First-principles data

Formula, System, Functional, Remark, Transition-state energy (relative to the separated reactants) [eV], Activation barrier (from the adsorbed state) [eV], Reaction energy (from the separated reactants to the adsorbed products) [eV], Reaction energy (from the separated reactants to the separated products) [eV]
a-SiO₂ (4.1 OH/nm²), "reaction O-[C3H9Si]* + MoO2Cl2 → O-MoO2Cl* + [C3H9Si]Cl at a full inhibitor layer of (dimethylamino)trimethylsilane (bound by SiMe3(NMe2) + H* → SiC3H9* + C2H7N; 2.8 per nm²), less one molecule per cell,, 1.45 nm² cell", r²SCAN+rVV10, not checked against measurements; one patch of a glass that a learned potential made; the slab has a lower form, 0.92, 1.43, -0.42, 0.21